[SCAN] hcp Pb(0001) surface, 14.9 Å slab (remark: doubtful: it includes the strain energy of another functional's geometry): E_surf = 0.36 J/m^2 [observed: Pb (fcc, Fm-3m): mean surface energy = 0.56 J/m²]
[RPBE] ordered Zr0.5Ti0.5O2(110) surface [Pmc2_1], 7.2 Å slab (remark: doubtful: it includes the strain energy of another functional's geometry): E_surf = 0.32 J/m^2
[WC] wurtzite AlP [P63mc], (11-20) surface, 9.7 Å film (remark: doubtful: it includes the strain energy of another functional's geometry): E_surf = 0.92 J/m^2
[r²SCAN] TaWN2 [Imm2], (100) surface, 4.4 Å film (remark: doubtful: it includes the strain energy of another functional's geometry): E_surf = 2.84 J/m^2
[GGA-PBE] Rh2P(111) surface [Fm-3m], 9.5 Å slab (remark: doubtful: it includes the strain energy of another functional's geometry): E_surf = 1.48 J/m^2
[GGA-PBEsol] PtTiGe2(100) surface [Pmn2_1], 5.5 Å slab: E_surf = 1.61 J/m^2
[PET-OMat-S (machine-learned potential)] AuAg6 [R-3], (11-20) surface, 7.6 Å film: E_surf = 0.85 J/m^2
[GGA-PBE] zinc-blende BP(110) surface, 6.4 Å slab: E_surf = 1.94 J/m^2
[MEAM (force field)] L12 Ni3Pt(111) surface, 4.2 Å slab: E_surf = 1.61 J/m^2
[r²SCAN] GaAuLi2(110) surface [F-43m], 4.4 Å slab: E_surf = 0.75 J/m^2
[GGA-PBE] fluorite-type NiSi2(111) surface, 15.5 Å slab (remark: doubtful: it includes the strain energy of another functional's geometry): E_surf = 1.02 J/m^2
[GGA-PBE] Ru2Mg3(001) surface [P4_132], 3.5 Å slab: E_surf = 1.42 J/m^2